First-principles data

compound  symmetry  case  functional  remark  result  experimental value
Al1 As5 Ga2 In2  R3m  -  DFT-PBEsol  -  bulk modulus K 63 GPa  -
hafnium titanate  Pc  -  DFT-PBEsol  -  a-axis lattice constant 4.841 Å; b-axis lattice constant 5.268 Å; c 4.976 Å; volumetric mass density 7.631 g/cm³; average nearest-neighbor distance 1.917 Å; lattice angle β of the conventional cell 95.20 deg  HfTiO4 (Pbcn): density = 7.21 g/cm³
Cs1 K3  P4/mmm  -  DFT-PBEsol  -  a-axis lattice constant 5.349 Å; c 10.96 Å; volumetric mass density 1.325 g/cm³; average nearest-neighbor distance 4.582 Å; average distance from K to its 8 nearest neighbors 4.610 Å  -
GaAl3As2SbP  Pm  Cd substituting for Ga, 1 in 4  DFT-PBEsol  -  energy of substitution 0.9 eV  -
ScRuGe  P-62m  (10-10) surface, 17.8 Å film  DFT (r2SCAN)  -  vacuum work function 4.0 eV  -
S2 Se2 Sn1 Zr1  Pm  neutral O at an interstitial site (O_i), 24-atom simulation cell  PBE+D3(BJ)  -  calculated widest gap in the density of states around E_F 0.303 eV; calculated E_LUMO − E_HOMO 0.303 eV  -
Au2 Cu1(0001) surface  P-3m1  slab thickness = 13.4 Å  WC  doubtful: it includes the strain energy of another functional's geometry  surface formation energy 0.9 J m⁻²  -
B3 magnesium telluride(1 1 0) surface  -  slab thickness = 6.9 Å  PBEsol+SOC  -  ionization energy 5.6 eV  -
RuCoPdNiSi8  Cm  -  DFT-PBEsol  -  mean density of states in a window of roughly ±0.4 eV centred on E_F 0.276 states/eV per atom  -
wurtzite boron nitride(10-10) surface  -  slab thickness = 11.1 Å  DFT-PBEsol  -  E_vac − E_CBM 2.7 eV  BN (cubic, F-43m): electron affinity = -0.3 eV
TaNbN2  P-6m2  (11-20) surface, 5.9 Å film  DFT (LDA)  -  mean density of states in a window of roughly ±0.2 eV centred on E_F 0.639 states/eV per atom  -
sodium triselenide  Cmc21  -  DFT (r2SCAN)  -  volumetric mass density 3.815 g/cm³; average nearest-neighbor distance 2.661 Å; a-axis lattice constant 7.391 Å; b-axis lattice constant 9.488 Å; c 7.023 Å; mean nearest-neighbor distance d_NN(Se) 2.406 Å  -